Computed values

Heusler GaTaRu₂; r²SCAN+rVV10; net magnetization 0.00 μB/atom
ilmenite-type MnGeO₃ (R3̄, No. 148); r²SCAN+U+rVV10; net magnetization 0.00 μB/atom
Rh₄La₃Ge₄ (Immm, No. 71); DFT (r2SCAN); atomic volume 20.5 A^3/atom
Cd₂PdLa (Cmcm, No. 63), V_{La}⁰, La-rich; DFT (r2SCAN); E_f 3.00 eV